Simulation summary

When the (001) B11 TiCu surface (11.9 Å thick layer) is calculated with DFT (PBE), the work function φ is 4.1 eV.
When β-NaFeO2-type magnesium silicon nitride is calculated with DFT (PBE), the average volume per atom is 11 Å^3/atom.
We ran DFT (PBEsol) on the (110) TiCuAl2 surface [P4/mmm] (6.0 Å thick layer) and found that its electronic DOS in a window of about ±0.2 eV centered on the Fermi energy is 0.792 states/eV per atom.
We ran DFT (r2SCAN) on the (001) germanium(IV) oxide surface [Pa-3] (4.8 Å thick layer) and found that its electron affinity is 6.3 eV.
We ran WC on the (11-20) ordered Ga0.5Al0.5N surface [R3m] (9.4 Å thick layer) and found that its computed energy gap is 2.1 eV.
When the (100) surface plane of vanadium(IV) oxide(R) (6.8 Å thick layer) is calculated with DFT (PBE), the work function φ is 5.4 eV. In the lab, VO2 (P21/c) shows a work function of 4.81 eV.
When ordered AlAs0.75P0.25 [P-43m] is calculated with PET-MAD-S 1.6+D3(BJ) (machine-learned potential), the arithmetic mean of the Voigt and Reuss shear moduli is 41.96 GPa, the Hill-averaged Young's modulus is 105.5 GPa, the ω_max(Γ) of the simulation cell is 400.8 cm⁻¹, the E_mix (ref. AlAs and AlP, both F-43m) is 5.062 meV atom⁻¹, the ν_H is 0.257 and the Vickers hardness predicted by an empirical model is 6.336 GPa.
We ran DFT (PBEsol) on a neutral vacant Pd site in PtPdSe4 [P21/c] (24-atom supercell) and found that its average outward breathing displacement of the defect's nearest neighbours is 0.079 Å and its maximum displacement of a host atom from its unrelaxed position is 0.258 Å.
We ran PW91 on δ-tungsten mononitride [P-6m2] (remark: doubtful: it includes the strain energy of another functional's geometry) and found that its enthalpy of formation is -0.3 eV/atom. When WN (P-6m2) is measured, the formation enthalpy is -24.5 kJ/mol (δ, WC-type, 298 K).
We ran DFT-LDA on the (100) PtNi2 surface [I4/mmm] (6.6 Å thick layer) (remark: doubtful: the cell's symmetry or starting geometry may have kept it from a lower structure) and found that its work function φ is 5.1 eV.
We ran DFT (PBEsol) on the (001) barium metagermanate surface [P212121] (12.8 Å thick layer) and found that its computed energy gap is 3.5 eV.
We ran DFT (PBE) on the (010) GeSi2N4 surface [P21/m] (6.0 Å thick layer) and found that its electron affinity is 4.6 eV.
We ran DFT-LDA on Ni6CuAg2In3 [P-6m2] (remark: doubtful: it includes the strain energy of another functional's geometry) and found that its E_mix (ref. Ni2AgIn and Ni2CuIn, both P-6m2) is -3.184 meV atom⁻¹.
When neutral antisite Ru on the P sublattice (next to 6 Ru and 3 Zr) in zirconium ruthenium phosphide [P31m] (relative to the pure elements, supercell of 27 atoms) is calculated with DFT (PBE) (remark: doubtful: it includes the strain energy of another functional's geometry), the E_form is 2.3 eV.
We ran HSE06@PBE on the (100) t-hafnium(IV) oxide surface (5.3 Å thick layer) and found that its valence band maximum below the vacuum level is 5.8 eV.
We ran DFT (PBE) on B substituting for C in Si3C [C2/m] (25% B) and found that its electronic DOS in a window of about ±0.4 eV centered on the Fermi energy is 0.116 states/eV per atom.